Calculated properties

Sn₅Cu₃O₈ (P4mm, No. 99), -1.5% isotropic strain within the (001) plane by rev-vdW-DF2 -> density of states within about 0.4 eV of the Fermi level 0.252 states/eV per atom, energy relative to the unstrained cell 5.030 meV/atom, mean in-plane stress, positive in tension -3.113 GPa
TiSiGeNbO8 (I-4m2) by revTPSS -> density of states within about 0.4 eV of the Fermi level 0.229 states/eV per atom, spin polarisation near the Fermi level 73.92 %, largest spin moment on one atom 0.701 μB
Hf₅ZrN₆ (P6̄m2, No. 187), -3% isotropic strain within the (0001) plane by r2SCAN -> density of states within about 0.4 eV of the Fermi level 0.264 states/eV per atom, mean in-plane stress, positive in tension -21.45 GPa
Hf₅SnN₆ (C2/m, No. 12) by PW91+SOC -> density of states within about 0.4 eV of the Fermi level 0.291 states/eV per atom
V₇WCN₅ (Amm2, No. 38), [100], [010] shear strain component = +3.6% by r2SCAN -> density of states within about 0.4 eV of the Fermi level 0.471 states/eV per atom, energy relative to the unstrained cell 8.509 meV/atom, shear stress 7.588 GPa
YScNi₂Ga₁₀ (Pmmm, No. 47), [100], [001] shear strain component = +3% by LDA -> density of states within about 0.4 eV of the Fermi level 0.358 states/eV per atom, energy relative to the unstrained cell 1.808 meV/atom, shear stress 1.403 GPa
ScVZn2 (P4/mmm), spins alternating (110) planes by LDA -> density of states within about 0.4 eV of the Fermi level 0.928 states/eV per atom, largest spin moment on one atom 1.022 μB
Zr₂Ti₄NbN₇ (R3̄m, No. 166), +0.5% isotropic strain within the (0001) plane by LDA -> density of states within about 0.4 eV of the Fermi level 0.405 states/eV per atom
ReAl₆ (Cmcm, No. 63), +0.8% uniaxial strain parallel to [100] by TPSS -> density of states within about 0.4 eV of the Fermi level 0.244 states/eV per atom
EuBi₃ (P4/mmm, No. 123), +0.75% isotropic strain within the (001) plane by AM05+U -> density of states within about 0.4 eV of the Fermi level 0.538 states/eV per atom, largest spin moment on one atom 6.767 μB
NbSnS₄ (P2/m, No. 10) by PBE+D3(BJ) -> density of states within about 0.4 eV of the Fermi level 0.355 states/eV per atom, shear modulus (Hill average) 26.30 GPa, Young's modulus (Hill average) 64.27 GPa, highest zone-centre vibration of the computed cell 329.9 cm⁻¹
Lu₂ScIn₉ (P3̄m1, No. 164) by MS2 -> density of states within about 0.4 eV of the Fermi level 0.428 states/eV per atom